Computed values

compound, symmetry, case, theory, result
pyrite-type palladium diselenide, -, "palladium-site bismuth (BiPd), 1 in every 8 substituted", rVV10+SOC, density of states within about 0.4 eV of the Fermi level 0.564 states/eV per atom
TiTaMoRu, F-43m, "W substituting for Mo, 1 in 8", r2SCAN+SOC, density of states within about 0.4 eV of the Fermi level 0.652 states/eV per atom
MgGa5, R32, -, HSE, density of states within about 0.4 eV of the Fermi level 0.341 states/eV per atom
Ta2WN3, P3, "neutral Ta vacancy (6-fold site), 36-atom cell", vdW-DF3-opt1, density of states within about 0.4 eV of the Fermi level 0.222 states/eV per atom
Sr4SbP2, I-42d, -, SCAN+rVV10, density of states within about 0.4 eV of the Fermi level 0.771 states/eV per atom
MgSc3N, "P1, No. 1", "nitrogen-site arsenic (AsN) (site 2 of 2), 1 in every 6 substituted", r²SCAN, density of states within about 0.4 eV of the Fermi level 0.873 states/eV per atom
K2NiF4-type distrontium ruthenate, -, -, OFR2, density of states within about 0.4 eV of the Fermi level 0.471 states/eV per atom
HfFe6Ga6, "Immm, No. 71", "neutral gallium vacancy (VGa) (site 1 of 3), 26 atoms/cell", r²SCAN, density of states within about 0.4 eV of the Fermi level 0.489 states/eV per atom; spin polarisation near the Fermi level -13.41 %; net spin moment of the cell 26.48 μB; largest spin moment on one atom 2.510 μB
YSi3, "I4/mmm, No. 139", "silicon-site nickel (NiSi) (site 2 of 2), 1 in every 24 substituted", r²SCAN, density of states within about 0.4 eV of the Fermi level 0.335 states/eV per atom
Zr3Co4Ge2Si2, "Immm, No. 71", "neutral silicon vacancy (VSi), 33 atoms/cell", r²SCAN, density of states within about 0.4 eV of the Fermi level 0.685 states/eV per atom
delta′-NbN, P63/mmc, "La substituting for Nb, 1 in 18", GAM, density of states within about 0.4 eV of the Fermi level 0.278 states/eV per atom
Mg2Y3, "P4/mmm, No. 123", "neutral yttrium interstitial (Y_i), 40 atoms/cell", r²SCAN, density of states within about 0.4 eV of the Fermi level 1.096 states/eV per atom